{"compound": "monoclinic HfO2", "space_group": "P21/c", "system": "substitutional Mg impurity at the Hf site adjacent to a substitutional S impurity at the O site, charge -2, on the O site with 3 Hf at 2.04 to 2.14 Å, atom: S with 1 Mg at 2.32 Å, 4 Hf at 2.39 to 3.12 Å and 6 O at 2.74 to 2.94 Å, part of the defect", "method": "r2SCAN ΔSCF", "remark": "such values missed their lab check, which had only other elements", "core-level S 2p binding-energy shift (relative to S on O's site at charge 0) [eV]": -0.78, "initial-state part of the S 2p shift (relative to S on O's site at charge 0) [eV]": -0.80, "final-state (screening) part of the S 2p shift (relative to S on O's site at charge 0) [eV]": 0.02}